Calculated properties

| formula | symmetry | system | method | remark | result |
|---|---|---|---|---|---|
| V₂PbO₇ | R3̄ | - | r2SCAN+U | - | atomic volume 17.6 A^3/atom |
| Hf₁₁GaN₁₂ | P6̄m2 | compare: mixture | PBEsol against the same mixture | - | PBEsol energy relative to the mixture of competing phases 54 meV/atom |
| PbIF | P4/nmm | (001) surface plane | r2SCAN+rVV10 | - | valence band maximum below the vacuum level 6.69 eV |
| Pd₂IrMg₃ | Cmmm | - | DFT (r2SCAN) | - | total magnetic moment per atom 0.00 Bohr magnetons per atom |
| ordered Mg₀.₅Cd₀.₅Ag | Fm3̄m | (110) surface plane | DFT (PBE) | - | surface energy σ 0.77 J/m² |
| MOF-74(Mg) with 2 out of 6 Mg atoms replaced by Ni and F on the aromatic rings | - | - | r2SCAN-D4 | - | PH₃ binding strength 94.4 kJ/mol; CO₂ binding strength 52.8 kJ/mol; largest included sphere diameter 11.2 Å; diameter of the largest sphere that can pass through the pores 9.7 Å |
| ZrCdF₆ | R3̄ | - | hybrid DFT (HSE06) | - | theoretical minimum direct energy gap 8.52 eV |
| Sc₂CBr₂ | P3m1 | - | r2SCAN+rVV10 | - | total magnetic moment per atom 0.00 Bohr magnetons per atom |
| WS₂ with 10^20.7 niobium dopant atoms per cubic centimetre, synthesized at 1100 °C with the anion share set to 0.9 | - | - | VASP (PBEsol with hybrid band edges) | - | log10 of the p-type carrier density in 1/cm³ 20.70; chemical potential excess over saturation 0.0956 eV |
| GaSb with 10^20.4 zinc dopant atoms per cubic centimetre, synthesized at 700 °C with the anion share set to 0.8 | - | - | VASP (PBEsol with hybrid band edges) | in holes, at the solubility limit | log10 doping limit (cm⁻³) 20.43 |
| Nb₄TlRb₃N₈ | P2₁2₁2₁ | Zr-on-Nb substitution (Zr_{Nb}) | DFT (r2SCAN) | - | width of the acceptor-related luminescence band at room temperature 0.43 eV |
| ZrScTe₄ | P2/m | - | DFT (PBE) | - | atomic volume 31.4 A^3/atom |
| KSrP | Pnma | - | r2SCAN+rVV10 | - | density 2.79 g/cm3; energy relative to competing phases -53 meV/atom; energy of cohesion 3.07 eV per atom |
| ordered LiBr₀.₂₅Cl₀.₇₅ | P4̄3m | - | DFT (r2SCAN) | - | atomic volume 21.6 A^3/atom |
| Ga₄Mn | Im3̄m | - | DFT (r2SCAN) | - | density 6.42 g/cm3; energy relative to competing phases -36 meV/atom; energy of cohesion 3.06 eV per atom; D(E_F) 0.22 per eV per atom |
| LaLiGe | P6̄2m | (112̄1) surface plane | DFT (PBE) | - | surface energy σ 0.86 J/m² |